First-principles data

We ran HSE12s on the (010) facet of Ga2Sr2BaSi2 in #71 (thickness t = 12.1 Å) (remark: doubtful: it includes the strain energy of another functional's geometry) and found that its surface energy is 0.90 J/m2.
When the (11-20) surface of Cd2ZnS2Te in P3m1 (8.3 Å film) is calculated with HSE03+SOC, the theoretical smallest direct gap is 1.898 eV.
We ran MACE-MPA-0 (machine-learned potential) on Mn_Co⁰ (site 1 of 4) in Co9MnV2 in #123 (48-atom cell, μi = μi(pure element)) and found that its formation energy is 0.23 eV.
When La_i⁰ in Al4Au3La2Si2 in #65 (33 atoms per supercell) is calculated with r2SCAN, the largest shift of a host atom is 0.274 Å.
We ran HLE16 on MnCoO3 in #148 and found that its largest spin moment on one atom is 3.714 μB.
We ran mBJ on PbCaSr2Se4 in #10 and found that its mean electron effective mass is 0.37 m_e.
When Lu substituting for W in 2H-WS2 in P63/mmc (1 in 8) is calculated with optB88-vdW, the theoretical widest gap near the Fermi level is 0.365 eV and the theoretical gap between filled and empty levels is 0.000 eV. In experiments on undoped WS2 (2H, P63/mmc), the band gap is 1.35 eV (single crystal, 300 K, indirect, optical absorption).
We ran HSE06 on the (100) facet of Cu3NiPt2 in #12 (thickness t = 11.7 Å) (remark: doubtful: it includes the strain energy of another functional's geometry) and found that its surface energy is 1.89 J/m2.
When Mn substituting for Cr in Nb3Cr in Fm-3m (1 in 8) is calculated with WC, the density of states within about 0.4 eV of the Fermi level is 1.281 states/eV per atom.
When Al_Pt (next to 11 Pt and 1 Rh) in Pt8Rh in #139 (site fraction 1/24) is calculated with r2SCAN, the lattice constant a is 8.313 Å, the lattice constant c is 3.917 Å, the mean distance from the doped site to its 12 nearest neighbours is 2.733 Å and the change in volume per atom is -0.536 %.
We ran r2SCAN on Ni_Co⁰ in NiCoFe5Mn in #71 (32 atoms per supercell) and found that its mean outward shift of the defect site's first shell of neighbours is 0.017 Å and its largest shift of a host atom is 0.017 Å.
We ran r2SCAN on Mn_Al in B8 aluminum phosphide (site fraction 1/18) and found that its density of states within about 0.4 eV of the Fermi level is 0.141 states/eV per atom, its spin polarisation near the Fermi level is 40.91 %, its net spin moment of the cell is 3.529 μB and its largest spin moment on one atom is 3.586 μB.
When V_Al⁰ (site 1 of 5) in aluminum nitride (AlN) in #160 (70 atoms per supercell) is calculated with r2SCAN, the theoretical widest gap near the Fermi level is 2.823 eV and the theoretical gap between filled and empty levels is 0.929 eV. In the lab, undoped AlN (wurtzite, P63mc) shows a band gap of 6.1 eV (0 K).
When Sr_Ca in ordered Ba0.5Ca0.5 in #166 (site fraction 1/16) is calculated with HSE06, the substitution energy is -0.10 eV.
When the (010) surface of CuPdBiSe3 in P212121 (7.9 Å film) is calculated with HSE06, the theoretical band gap is 0.93 eV.
When a neutral Sb vacancy in Cu3SbSe4 in Pmn21 (32-atom cell) is calculated with PBEsol+D3(BJ), the density of states within about 0.4 eV of the Fermi level is 0.619 states/eV per atom.
When a neutral Au-on-In antisite in Sc2Au3In in P-3m1 (36-atom cell, from the pure elements) is calculated with PBEsol, the formation energy is 0.20 eV.
When Al5As3PSb in #8 is calculated with PBEsol+D3 (remark: doubtful), the mean electron effective mass is 0.31 m_e.
We ran GAM on the (100) facet of Zn2Au2Sr in #129 (thickness t = 9.0 Å) (remark: doubtful: it includes the strain energy of another functional's geometry) and found that its surface energy is 0.46 J/m2.
We ran LDA on the (010) facet of Cd3SSeTe in #9 (thickness t = 7.5 Å) and found that its electron affinity is 4.42 eV.
We ran OFR2 on vanadium replacing Ir (site 1 of 2) in IrTa in #51 (site fraction 1/12) and found that its density of states within about 0.4 eV of the Fermi level is 0.797 states/eV per atom.
We ran evGW@r2SCAN on Au_Nb in Nb2SrBa3O9 in #164 (site fraction 1/4) and found that its theoretical widest gap near the Fermi level is 4.609 eV and its theoretical gap between filled and empty levels is 4.609 eV.
When SrPtGa3 in C2/c is calculated with HSE06, the density of states within about 0.4 eV of the Fermi level is 0.271 states/eV per atom.
When TlAsSe3 in #4 is calculated with BEEF-vdW (remark: doubtful: it includes the strain energy of another functional's geometry), the formation energy is -0.16 eV/atom.
We ran r2SCAN+D3(BJ) on Bi2SrO4 in #166 and found that its volume is 19.2 Å³/atom.
When a sheet of SbVS4 in #12 (1-layer) is calculated with HSE06+D3(BJ) (remark: doubtful), the electron affinity is 6.44 eV.
We ran r2SCAN on Zr3NiO in Cmcm and found that its formation energy is -1.43 eV/atom.
When In6P4AsSb in #5 is calculated with r2SCAN, the lattice constant a is 6.052 Å, the lattice constant b is 18.10 Å and the lattice constant c is 6.049 Å.
When Al substituting for Zn in MnZnTi2O6 in R3 (1 in 4) is calculated with r2SCAN+rVV10 (remark: doubtful: the run may have ended in a false, metastable or unconverged electronic or spin state), the net spin moment of the cell is 21 μB.
When Zr3Ba2O8 in #12 is calculated with MACE-MPA-0+D3(BJ) (machine-learned potential), the volume is 16.9 Å³/atom.
We ran MACE-MPA-0 (machine-learned potential) on Ir2RuSi2 in #164 and found that its volume is 14.4 Å³/atom.
We ran rev-vdW-DF2 on W_Hf (14-fold site) in Hf6BGe2 in #157 (site fraction 1/18) and found that its density of states within about 0.4 eV of the Fermi level is 0.501 states/eV per atom.